{"compound": "Ni₂Co₃Fe₂", "system": "slab model of the (100) surface, about 8 Å thick, orientation given in the ordered crystal's axes, with copper in place of the outermost iron", "method": "PBEsol", "N(E) within ~0.2 eV of EF [states/eV per atom]": 1.137, "spin polarization near EF [%]": -71.36, "maximum local spin moment [Bohr magnetons]": 2.548}
{"compound": "Cu₂Au₇", "space_group": "P6̄2m, #189", "method": "PBEsol", "N(E) within ~0.2 eV of EF [states/eV per atom]": 0.280}
{"compound": "MoCrCN(112̄0) slab", "space_group": "P3̄m1, #164", "system": "5.5 Å thick", "method": "r2SCAN+rVV10", "remark": "doubtful", "N(E) within ~0.2 eV of EF [states/eV per atom]": 0.459, "spin polarization near EF [%]": 18.53}
{"compound": "orthorhombic copper germanide", "method": "PBEsol", "N(E) within ~0.2 eV of EF [states/eV per atom]": 0.275}